formula & symmetry & system & functional & remark & result \\
\hline
Ga5Al2P2As5 & R3m & -1.5% uniaxial strain along [1-100] & PBE & - & mean transverse strain 0.348 % \\
LaAg & Pm-3m & - & r²SCAN & without LO-TO splitting & highest zone-center phonon frequency 96 cm-1 \\